Calculated properties

crystal; symmetry; system; method; remark; result
silver gallium bismuth sulfide Ag3GaBi3S8; R-3m, no. 166; neutral interstitial oxygen, relative to the pure elements, supercell of 30 atoms; HSE06 hybrid DFT; doubtful: it includes the strain energy of another functional's geometry; defect formation energy -0.5 eV
MgGaNO; Pca21, no. 29; (100) surface plane, 14.0 Å thick; DFT-LDA; -; CBM depth below vacuum 3.7 eV